When Pd32Fe31Sb (space group I4/mmm, tetragonal) is calculated with r2SCAN, the maximum local moment m_max is 3.28 μB, the saturation magnetization is 1.43 T, the spin polarization ratio at the Fermi energy (absolute value) is 57 % and the min(E_non-FM) − E_FM is 22 meV per magnetic atom.
When Rh2NiTe2 (space group Ibam, orthorhombic) is calculated with r2SCAN, the bulk modulus K is 139 GPa.
We ran r2SCAN on Sn2IrLi (space group Cmcm, orthorhombic) and found that its bulk modulus K is 88 GPa.
When CdC2S2O6F6 (space group R-3, rhombohedral) is calculated with HSE06+D3, the formation energy is -1.5 eV atom⁻¹.